{"formula": "gas-phase dissociation Ti(SiH3)(NMe2)3⁺ (rearranged) → Ti(NMe2)3 + SiH3⁺", "xc": "ωB97M-V//ωB97X-D3(BJ)", "remark": "not checked against measurements", "0 K dissociation energy [eV]": 4.50}
{"formula": "dissociative attachment of a free electron to CF3CHFCF3 (gas phase, products CF3CHCF3⁻ and F)", "case": "parent molecule: 1,1,1,2,3,3,3-heptafluoropropane", "xc": "CCSD(T)//ωB97X-D3(BJ)", "remark": "not checked against measurements", "0 K thermochemical threshold energy [eV]": 2.08}